Simulation summary

With DD-r2SCAN, we obtain for the C-B pair (C_Si–B_Si) in alpha-quartz silicon dioxide (most favourable atomic arrangement for each defect charge) (remark: the pair may not be bound; its two charges lie on unlike sites or axes; not checked against measurements) a transition level above valence band (0/-1) of 4.99 eV, a pressure coefficient of the transition level's height above the valence band (0/-1) of -235 meV/GPa and a pressure coefficient of the transition level's depth below the conduction band (0/-1) of 364 meV/GPa.

Calculations on a Zn atom (bonded to 4 O; 2.57 Å from the defect) at interstitial H (charge +1; as a hydroxyl; nearest metals Zn at 2.4 Å, Zn at 2.5 Å, Zn at 2.6 Å, Ga at 2.6 Å and In at 2.6 Å) in a-InGaZnO₄ obtained at a quenching rate of 270 K ps⁻¹ with LAK on r2SCAN geometries (remark: such values missed their lab check; a learned potential made the glass) yield a quadrupole coupling C_Q of ⁶⁷Zn of -17.3 MHz.